formula	space group	system	method	remark	surface energy γ [J m⁻²]
tetragonal CeC2	I4/mmm	(110) surface, 10.5 Å film	DFT-HSE06	doubtful: it includes the strain energy of another functional's geometry	0.7
Cr2Rh5 (0 0 1)	No. 15	16.9 Å thick film	MACE-MPA-0 (machine-learned potential)	-	2.5